{"compound": "aqueous reaction H2O + [P(O)2(OH)(OP(O)(OH)2)]⁻ → H3PO4 + [P(O)2(OH)2]⁻", "system": "undissociated solutes at 1 mol L⁻¹ in pure water, no explicit solvent molecules", "method": "ωB97M-V/SMD//B3LYP-D4", "remark": "checked against only a few measurements", "Gibbs energy of reaction at 25 °C [kJ/mol]": -0.5, "electronic energy of reaction [kJ/mol]": 17.1}
{"compound": "Si–O bond cleavage in Si(NH₂)₃-OSiH₃ (silicon oxynitride cluster model) via acid hydrolysis with H₃O⁺ in water", "system": "with 3 extra explicit water molecules and 1 M etchant, via an associative route", "method": "ωB97M-V/SMD//B3LYP-D4", "remark": "this method missed its lab check", "Gibbs energy of the reactant complex relative to the separated reactants (25 °C) [kJ/mol]": -17.9, "Gibbs energy of the first transition state relative to the separated reactants (Si-O forms, 25 °C) [kJ/mol]": 1.1, "Gibbs energy of the first intermediate relative to the separated reactants (adduct, 25 °C) [kJ/mol]": -24.4, "Gibbs energy of the second transition state relative to the separated reactants (3 H transfers, 25 °C) [kJ/mol]": 3.0, "Gibbs energy of the second intermediate relative to the separated reactants (adduct, 25 °C) [kJ/mol]": -78.4, "Gibbs energy of the third transition state relative to the separated reactants (Si-O forms and 2 H transfers, 25 °C) [kJ/mol]": -11.1}
{"compound": "hydroxylated monoclinic HfO2(-111), with 2.3 terminal OH and 2.3 bridging OH per nm²", "system": "C atom (bonded to 3 H and O) of intact adsorbed Hf(MeCp)2Me(OMe), coverage 0.76 per nm²", "method": "r2SCAN ΔSCF on r2SCAN+rVV10 geometries", "remark": "not checked against measurements", "core-level C 1s binding-energy shift (relative to C bonded to 3 H and O in gaseous Hf(MeCp)2Me(OMe)) [eV]": -0.58, "initial-state part of the C 1s shift (relative to C bonded to 3 H and O in gaseous Hf(MeCp)2Me(OMe)) [eV]": 0.74, "final-state (screening) part of the C 1s shift (relative to C bonded to 3 H and O in gaseous Hf(MeCp)2Me(OMe)) [eV]": -1.32}
{"compound": "solid C3H6F5NOSi (SMILES C[N+]1(C)O[Si-]1(F)(F)C(F)(F)F)", "system": "molecular crystal, space group Pnma, 4 formula units per primitive cell", "method": "r2SCAN+rVV10//rev-vdW-DF2", "remark": "the same calculation in rev-vdW-DF2 missed its lab check on differences between like compounds; melting and decomposition are ignored; the molecule's bonding changes as it leaves the crystal", "log10 of the vapor pressure in Pa (-50 °C)": -3.0, "log10 of the vapor pressure in Pa (0 °C)": 0.3, "log10 of the vapor pressure in Pa (25 °C)": 1.5, "log10 of the vapor pressure in Pa (50 °C)": 2.5, "sublimation temperature at a vapor pressure of 1 Torr [K]": 314}